Simulation summary

Crystal	Symmetry	Case	Functional	Remark	Average electron effective mass [m_0]
Pb2SnS2Se	Cm	-	DFT (PBE)	doubtful	0.25
La2YH6F3	R-3m	-	r2SCAN meta-GGA	doubtful	1.68
Sc2AlIn2GaN6	C2	-	DFT-LDA	doubtful	0.63
platinum sulfide (PtS2)	P-3m1	2D sheet, 1 layer	PBE+D3(BJ)	-	0.39
scandium zirconium titanium oxide (Sc4Zr2TiO12)	R-3	-	DFT-LDA	doubtful	2.18
BiSbSTe2	R3m	-	PBE+D3(BJ)	-	0.17
rubidium gold chloride (RbAuCl3)	C2/m	-	r2SCAN meta-GGA	-	0.35
AlSe	C2/m	sheet, 2 layers	r2SCAN+D3(BJ)	-	0.38
zirconium tin platinum sulfide (Zr2SnPtS8)	C2/m	-	DFT-LDA	doubtful	0.61
HfZrSiGeO8	I-4m2	-	DFT (PBEsol)	-	0.70
Mg6S2Se3Te	Pm	-	DFT (PBEsol)	-	0.20
ordered Sn0.5Ge0.5S0.5Se0.5	P21/m	-	DFT-LDA	-	0.20
Hf4TiSnSi2O16	P-4m2	-	DFT (PBE)	-	0.74
barium tin lead oxide (Ba4SnPbO8)	P2/m	-	DFT (PBE)	-	0.50
MgH2WO5	P-1	-	DFT (PBEsol)	-	2.95
titanium ruthenium oxide (TiRuO3)	R3c	-	DFT (PBEsol)	-	1.07
lanthanum yttrium scandium oxide (LaY2ScO6)	R3	-	DFT (PBEsol)	-	0.79
Na2Sb2TeSe3	Pm	-	PW91	-	0.16
InAl2GaO6	R3	-	DFT (PBE)	-	0.30
Cd2AlCr3S8	R-3m	-	DFT (PBE)	-	0.32
yttrium lutetium oxide (Y3LuO6)	R3	-	DFT (PBE)	-	0.49
TlGaSeTe	P3m1	2D sheet, 2 layers	DFT-LDA	-	0.10
Be2LaScO5	Cc	-	DFT (PBE)	-	1.50
bulk Janus 3R-MoSSe	-	2D sheet, 2 layers	DFT-LDA	doubtful	0.73